- Co in Fm-3m, adsorbed atomic N on the (111) surface, unreconstructed, with the B step (close-packed, with a triangular microfacet), on the vicinal (332) surface with terraces 11.3 Å wide, one N per 7.3 Å of step, with N in the terrace's middle, in an hcp hollow, bonded to 3 Co of the terrace: RPBE on rescaled PBEsol geometries magnetic moment of N 0.1 μB